Compound & Symmetry & Case & Functional & Remark & Result \\
\hline
AlSb & - & substitutional Ge impurity at the Sb site, charge state -1 & HSE & - & Ge self-force constant (same in all directions) 10.2 eV/Å² \\
an antiparallel bilayer of HfS2 on ZrS2 sliding from AbC AcB to AbC BaC stacking & - & sites lettered from the bottom, anions in capitals, strained to a common lattice & LDA & not checked against measurements & lattice const. 3.585 Å; change in electrostatic potential difference across the slab (vacuum above minus vacuum below) -139.8 mV; 2D ferroelectric polarization (half the magnitude of the out-of-plane dipole change per area on switching) 0.619 pC/m; sliding barrier (out of AbC AcB stacking) 12.47 meV per unit cell; sliding barrier per area (out of AbC AcB stacking) 1.120 meV/Å²; sliding barrier (out of AbC BaC stacking) 8.60 meV per unit cell \\
reaction Me-amd* → CH3NC(CH3)NCH2* + H* on Al-terminated θ-CuAl2(001) & - & Me-amd: N,N'-dimethylacetamidinate & r2SCAN+rVV10//rev-vdW-DF2 & the same calculation in rev-vdW-DF2 missed its lab check & activation barrier relative to the adsorbed reactant 1.11 eV \\
NH$_2$/NH-terminated β-Si$_3$N$_4$(0001) with 6.0 NH$_2$ nm⁻² and 6.0 NH nm⁻² & - & Cl atom (in ClH2Si; bonded to Si) of the adsorbed product of the step N-H* + SiH2Cl2 → N-SiH2Cl* + HCl, coverage 0.67 × 10¹⁴ cm⁻² & HSE06 ΔSCF on r2SCAN+rVV10 geometries & not checked against measurements; the product may have lower forms & Cl 2p3/2 core-level shift (CLS) from the line of Cl bound to Si in gas-phase SiH$_2$Cl$_2$ -2.41 eV \\
α-cristobalite SiO$_2$(101) surface with 4.9 NH$_2$/nm² & - & band of the scissor of NH2 bonded to Si (one mode per cell) at the reacting site before the step N-H* + SiMe3(NMe2) → N-SiMe3* + HNMe2, supercell cross-section 1.6 nm² & rev-vdW-DF2 & not checked against measurements; one of several forms of this termination & out-of-plane IR intensity per cell 29 km/mol \\
gas-phase reaction [TaEt5]2 → 2 TaEt5 & - & - & r2SCAN-D4//PBE0-D3(BJ) & not checked against measurements; the dimer is a loose pair & reaction enthalpy for dissociation at 298 K 6.5 kJ mol⁻¹ \\
NH$_3$ on clean Ta(110) & - & intact molecule, surface coverage 0.81 nm^-2 & RPBE & the same calculation in r2SCAN+rVV10 missed its lab check & adsorption energy, negative when adsorption is favourable -0.70 eV \\
bare Ru(0001) slab & - & surface Ru atom (bonded to H and 9 Ru; level with the adsorbate-free surface's top heavy atom; one of 2 alike) beside reacted SiH(NMe2)3 (split into C6H18N3Si (on Ru) and H (on Ru)), coverage 0.99 × 10¹⁴ cm⁻² & RPBE ΔSCF on r2SCAN+rVV10 geometries & its lab check passed, but had no case like this; other products may be lower & Ru 3d5/2 core-electron binding energy (CEBE) from E$_F$ on a scale anchored to one measured line 279.62 eV; Ru 3d5/2 relative binding energy (substrate line set to zero) -0.38 eV \\
Ni/Si-terminated NiSi(111) with one Ni atom 0.5 Å below the surface replaced by Mg & - & indexed with b < a < c & r2SCAN+rVV10 on rescaled rev-vdW-DF2 geometries & the same calculation in rev-vdW-DF2 missed its lab check on pure metals; a host atom moved far off its site & Mg_Ni defect formation energy (μ_Mg from solid Mg, μ_Ni from ferromagnetic bulk Ni) 0.24 eV; energy of segregation from the corresponding site 4.0 Å deep to this site (negative if favorable) -2.46 eV \\
gas-phase reaction Si(CH3)3(N(CH3)2) + Si(OH)3(Si(OH)3) → Si(CH3)3(Si(OH)3) + Si(OH)3(N(CH3)2) & - & second reactant: a molecular model of an oxygen vacancy, which is an Si-Si bond; surface modeled: silica & ωB97X-D3(BJ) & - & singlet TS entropy relative to isolated reactants (T = 298 K, p = 1 bar) -247.9 J/(mol K); ΔZPE‡ (singlet, relative to separated reactants) 15.8 kJ mol⁻¹ \\
HCOOH adsorbed on Mo(110) precovered with 10.7 F per nm² & - & 1.12 nm² cell & rev-vdW-DF2 & this method missed its lab check on clean surfaces; the layer rearranges into a higher form than its reference, and a lower one may exist; the layer has a lower arrangement that the search missed & surface binding energy of the adsorbate, E$_b$ (negative if bound) -1.40 eV; change in adsorption energy relative to the clean surface (positive = weaker binding) 0.29 eV \\
the gas-phase reaction HfCpCl3 + SiCl(OSiH3)3 → HfCl4 + Si(OSiH3)3(cyclo[CHCHCHCHCH]) & - & second reactant: a molecular model of a chloride; surface modeled: silica & transition-state theory with Eckart tunneling on ωB97M-V//ωB97X-D3(BJ) & not checked against measurements & log₁₀ of the rate coefficient in cm³ molecule⁻¹ s⁻¹ at 100 °C in the high-pressure limit -46.5; log₁₀ of the rate coefficient in cm³ molecule⁻¹ s⁻¹ at 200 °C in the high-pressure limit -40.6; log₁₀ of the rate coefficient in cm³ molecule⁻¹ s⁻¹ at 300 °C in the high-pressure limit -36.6; log₁₀ of the rate coefficient in cm³ molecule⁻¹ s⁻¹ at 400 °C in the high-pressure limit -33.8 \\
monoclinic HfO$_2$ & P2$_1$/c, No. 14 & interstitial Ta atom, charge -2, spin 1/2, about C1 symmetry, nucleus: Hf with 7 O at 2.03 to 2.28 Å, 4.32 Å from the atom with the most spin & r2SCAN on HSE06 geometries & this charge is never the stable one & integrated spin magnetization in the atom's Voronoi volume 0.002 electrons \\
a-In-Zn-O (cation ratio In:Zn = 1:3) & - & O atom (bonded to 1 In and 3 Zn; 3.39 Å from the defect) at an O vacancy holding two H (charge +2; as one H on metal and a hydroxyl; the missing O was bonded to 3 In and 1 Zn; nearest metals Zn at 2.1 Å, In at 2.1 Å, In at 2.2 Å, In at 2.7 Å and Zn at 2.8 Å) & r²SCAN & such values missed their lab check; a learned potential made the glass & ¹⁷O quadrupolar coupling constant C_Q 2.16 MHz; EFG asymmetry parameter η 0.83 \\
1T-HfS2 & P-3m1 & Y on Hf's site & HSE & not checked against measurements & maximum stable charge state, q$_{max}$ 0.00 e; minimum stable charge state -1 e \\
reaction cod* → cyclo[CH2CH2CHCHCH2CHCHCH]* + H* on Rh(211) & - & cod: 1,5-cyclooctadiene & optB88-vdW//rev-vdW-DF2 & the same calculation in rev-vdW-DF2 missed its lab check & activation barrier relative to the adsorbed reactant 0.43 eV; apparent activation barrier, referenced to the gas-phase reactant -2.26 eV \\